First-principles data

When RhPd3Pt4 (Immm) is calculated with r²SCAN, the volume is 15.1 Å^3/atom.
When MgPd3In2 (P-3m1) is calculated with r²SCAN, the ratio of absorption cross-section to particle volume for a small sphere suspended in water at wavelengths of 400 to 700 nm is 35 μm²/μm³ and the ratio of absorption cross-section to particle volume for a small sphere suspended in water at wavelengths of 700 to 1350 nm is 1.5 μm²/μm³.
When K3UBr6 (P2_1/c) is calculated with r2SCAN+U, the U-site μ_spin magnitude (incl. SOC) is 2.68 μB and the spin contribution to the total magnetic moment with SOC is 2.90 μB per formula unit.
We ran r²SCAN on BaNiIn6 (P4/mmm) and found that its volume is 25.7 Å^3/atom.
When Er2AlSi2 (Immm) is calculated with r²SCAN, the average QTAIM atomic volume of Er is 16.6 Å³, the average QTAIM atomic volume of Al is 14.3 Å³ and the average QTAIM atomic volume of Si is 25.4 Å³.
We ran r²SCAN on Y4In3Al (P4/mmm) and found that its electric field gradient (EFG) V_zz at aluminum nuclei is 0.08 ×10²¹ V/m², its aluminum electric field gradient (EFG) asymmetry parameter is 0.00, its absolute value of eQV_zz/h at the aluminum nucleus is 0.296 MHz and its position of the highest-frequency peak in the aluminum NQR spectrum is 0.089 MHz.
When SrSb2F12 (P-1) is calculated with HSE, the calculated bandgap energy is 7.24 eV.
When Ba6Rh2AsBr3 (C2/m) is calculated with r2SCAN+rVV10 shifted to the HSE06 gap, the n (λ = 589 nm, E at 35° to c) is 3.20, the refractive index n along [010] at λ = 589 nm is 3.33 and the refractive index n at 53° from [100] (λ = 589 nm) is 3.41.
We ran r²SCAN on BaAlSn (P6_3/mmc) and found that its n(Ba 5p) per atom summed over filled states is 6.0, its band center ε_5p − E_F of occupied Ba states is -13.93 eV, its n(Al 3p) per atom summed over filled states is 2.5, its band center ε_3p − E_F of occupied Al states is -2.71 eV, its n(Sn 5s) per atom summed over filled states is 1.3 and its band center ε_5s − E_F of occupied Sn states is -7.84 eV.
When antiperovskite Co3CuN is calculated with r²SCAN, the E_form is 0.05 eV per atom.
When Li5RuO5 (C2/m) is calculated with r²SCAN, the effective electron mass in the b direction is 1.3 m_0, the m_e* at 2° from a is 8.6 m_0 and the electron effective mass in a direction tilted 2 degrees from the perpendicular to the ab plane is 49 m_0.
We ran r²SCAN on Hf3Ru3GeAs2 (P-62m) and found that its average QTAIM atomic volume of Hf is 13.3 Å³, its average QTAIM atomic volume of Ru is 17.8 Å³, its average QTAIM atomic volume of Ge is 14.2 Å³ and its average QTAIM atomic volume of As is 18.7 Å³.
We ran r2SCAN+rVV10 on Cs2CuI2Cl4 (I4/mmm) and found that its m_e* (DOS) is 1.2 m_0, its effective density of states in the conduction band at 300 K is 3.5e+19 cm⁻³, its E(next same-spin CB) − E(lowest CB) is 0.02 eV, its ΔE from CBM to opposite-spin CBM is 0.03 eV, its valence-band hole effective mass is 1.4 m_0 and its effective hole mass for density of states calculations is 3.6 m_0.
We ran r²SCAN on Rb2PtH6 (Fm-3m) and found that its elastic constant C11 is 25.9 GPa, its elastic constant C12 is 11.3 GPa and its elastic constant C44 is 7.9 GPa.
We ran r2SCAN+U shifted to the HSE06 gap on LiFe5O8 (P4332) and found that its photon energy hν at the 10 per micron onset of direct absorption is 3.77 eV, its optical absorption coefficient for vertical transitions at a wavelength of 589 nm is 0.00 per μm and its theoretical maximum power conversion efficiency of a 0.5 μm thick solar cell from direct absorption is 1.2 %.
We ran r2SCAN+rVV10 on CsPd2Te3 (P-3m1) and found that its energy above the convex hull is 23 meV per atom, its atomization energy per atom is 3.49 eV per atom, its D_calc is 6.13 g/cc and its formation energy per atom including spin-orbit coupling is -0.620 eV per atom.